titanium tantalum carbide TiTaC in P3m1, (11-20) facet, 6.1 Å thick film
functional: optB88-vdW
calculated E<sub>gap</sub>: 0.00 eV

potassium sodium chloride K<sub>2</sub>NaCl<sub>3</sub> in P-3m1, (11-20) facet, 4.3 Å thick film
functional: HSE06@PBE
calculated E<sub>gap</sub>: 5.79 eV

α-Zr in P63/mmc, (0001) surface, 15.5 Å film
functional: PBEsol
calculated E<sub>gap</sub>: 0.00 eV
measured: bulk Zr (hexagonal, P63/mmc): band gap = 0 eV (a metal, no gap)

CsCrP<sub>2</sub>Te<sub>7</sub> in C2
functional: SCAN
calculated E<sub>gap</sub>: 0.40 eV